First-principles data

Q: What does rev-vdW-DF2 give for Ru_Si in ScSi(010) (Sc-terminated, site depth 2.1 Å) (axes c < a < b) (remark: run without spin, though it may be magnetic)?
A: The height of Ru relative to the top atomic plane of the clean surface is -1.97 Å, the deviation of the ruthenium atom from the regular lattice position is 0.11 Å, the shortest Ru–Si distance is 2.47 Å, the shortest Ru–Sc distance is 2.73 Å, the AIM atomic charge q_Ru is -1.93 e and the maximal displacement magnitude among host atoms is 0.08 Å.